DFT results

crystal  space group  theory  result
ordered CsGeBr1.5Cl1.5  P1  r²SCAN  calculated least direct gap 4.08 eV
Sr2InN  Cmcm  PBEsol  net magnetic moment 0.00 μB per atom